Compound, System, Theory, Remark, Shortest W–O bond length [Å], Longest W–O bond length [Å], Shortest W-W bond distance [Å], d_max(W–W) [Å], Distance from surface W to the bonded Zn atom of the adsorbate [Å]
W(110) surface with a 1/2 ML (2×1) oxygen overlayer in threefold sites, "surface W atom (bonded to 2 O and 10 W, and to Zn of the adsorbate; 1.2 Å below the adsorbate-free surface's top heavy atom) beside the adsorbed product of the step ZnEt2 → ZnEt* + Et*, surface coverage 0.88 nm⁻²", r²SCAN+rVV10, the product may have lower forms, 2.05, 2.09, 2.64, 3.22, 2.79